First-principles data

Q: What does r²SCAN give for Ga4AsSb3 in Fmm2 (ordered Amm2 structure with 50% unlike-atom pairs)?
A: The energy relative to the ordered Pmm2 structure is -3.339 meV per atom.

Q: What does LDA give for WMo3S8 in Cmcm (remark: doubtful: it includes the strain energy of another functional's geometry)?
A: The energy relative to the ordered Pmm2 structure is -0.539 meV per atom.

Task: estimate the PBEsol result for KLaTi2O6 in Fm-3m.
Answer: energy relative to the ordered Pmm2 structure 55.64 meV per atom

Task: estimate the rSCAN result for TaNbN2 in Fdd2 (remark: doubtful: it includes the strain energy of another functional's geometry).
Answer: energy relative to the ordered Pmm2 structure 0.596 meV per atom

Task: estimate the PET-OMat-S+D3(BJ) (machine-learned potential) result for W2S3Se in P2/m.
Answer: energy relative to the ordered Pmm2 structure -2.298 meV per atom

Task: estimate the r²SCAN+rVV10 result for Pb4SSeTe2 in Pmmm (remark: doubtful: it includes the strain energy of another functional's geometry).
Answer: energy relative to the ordered Pmm2 structure 33.84 meV per atom

Q: What does GFN1-xTB (tight binding) give for InGaAl2P3As in Amm2 (ordered Amm2 structure with 50% unlike-atom pairs)?
A: The energy relative to the ordered Pmm2 structure is 16.15 meV per atom.

Q: What does LAK give for Pb2ZrGeO6 in Amm2 (ordered Amm2 structure with 50% unlike-atom pairs) (remark: doubtful: it includes the strain energy of another functional's geometry)?
A: The energy relative to the ordered Pmm2 structure is 15.01 meV per atom.

Task: estimate the PBEsol result for BaSrTi2O6 in Fm-3m (remark: doubtful: the cells may differ in a second way, such as a distortion that only some of them made, so their differences needn't come from the stated change).
Answer: energy relative to the ordered Pmm2 structure 7.560 meV per atom

Q: What does LAK give for PdPtS2 in Pmmm (Pmmm order with 33% unlike pairs) (remark: doubtful: it includes the strain energy of another functional's geometry)?
A: The energy relative to the ordered Pmm2 structure is 1.126 meV per atom.

Task: estimate the MACE-MPA-0 (machine-learned potential) result for NbVN2 in Imm2.
Answer: energy relative to the ordered Pmm2 structure 1.729 meV per atom

Task: estimate the HSE03 result for Pb2HfSnO6 in Amm2 (remark: doubtful: it includes the strain energy of another functional's geometry).
Answer: energy relative to the ordered Pmm2 structure -5.389 meV per atom

Q: What does MACE-MPA-0+D3(BJ) (machine-learned potential) give for Mo2S3Se in Pmc21?
A: The energy relative to the ordered Pmm2 structure is 0.957 meV per atom.

Q: What does optB88-vdW give for InGaAsSb in Ima2 (remark: doubtful: it includes the strain energy of another functional's geometry)?
A: The energy relative to the ordered Pmm2 structure is 1.718 meV per atom.

Task: estimate the rSCAN result for WMo3N2 in Imm2 (remark: doubtful: it includes the strain energy of another functional's geometry).
Answer: energy relative to the ordered Pmm2 structure -5.066 meV per atom

Q: What does PET-OMAD-S (machine-learned potential) give for InGaAl2N4 in Aem2?
A: The energy relative to the ordered Pmm2 structure is 1.631 meV per atom.

Q: What does SCAN give for cubic double perovskite Ba2ScTaO6 (ordered P4/mmm structure with 100% unlike-atom pairs) (remark: doubtful: it includes the strain energy of another functional's geometry)?
A: The energy relative to the ordered Pmm2 structure is -65.04 meV per atom.

Q: What does MS2 give for Ga3AlAs4 in Pc (remark: doubtful: it includes the strain energy of another functional's geometry)?
A: The energy relative to the ordered Pmm2 structure is 0.002 meV per atom.

Task: estimate the LDA result for In2PSb in P-4m2 (ordered P-4m2 structure with 50% unlike-atom pairs) (remark: doubtful: it includes the strain energy of another functional's geometry).
Answer: energy relative to the ordered Pmm2 structure -0.163 meV per atom

Q: What does LDA give for NbW3S8 in Cmcm (remark: doubtful: it includes the strain energy of another functional's geometry)?
A: The energy relative to the ordered Pmm2 structure is -4.945 meV per atom.

Task: estimate the GFN1-xTB (tight binding) result for Pb4SSe3 in Imma (remark: doubtful: the cells may differ in a second way, such as a distortion that only some of them made, so their differences needn't come from the stated change).
Answer: energy relative to the ordered Pmm2 structure 1.139 meV per atom

Q: What does revPBE give for ScInN2 in P4/mmm (remark: doubtful: it includes the strain energy of another functional's geometry)?
A: The energy relative to the ordered Pmm2 structure is 23.35 meV per atom.

Q: What does PET-OMAD-S (machine-learned potential) give for Ba2TiSnO6 in P4/mmm?
A: The energy relative to the ordered Pmm2 structure is -1.440 meV per atom.

Task: estimate the PBE result for Sn3GeO8 in Pmmm.
Answer: energy relative to the ordered Pmm2 structure 11.64 meV per atom

Q: What does PBEsol give for Ga3AlAsP2Sb in Pm?
A: The energy relative to the ordered Pmm2 structure is -12.17 meV per atom.

Q: What does PBEsol give for In3AlP2As2 in Amm2 (Amm2 order with 42% unlike pairs)?
A: The energy relative to the ordered Pmm2 structure is 6.077 meV per atom.

Q: What does r²SCAN give for AgCd2AlTe4 in Pm?
A: The energy relative to the ordered Pmm2 structure is -15.51 meV per atom.

Q: What does PBE+D3(BJ) give for Ga3AlP2Sb2 in I212121 (remark: doubtful: it includes the strain energy of another functional's geometry)?
A: The energy relative to the ordered Pmm2 structure is -0.017 meV per atom.

Task: estimate the PBE0 result for Ba2HfTiO6 in Fm-3m (remark: doubtful: it includes the strain energy of another functional's geometry).
Answer: energy relative to the ordered Pmm2 structure 0.446 meV per atom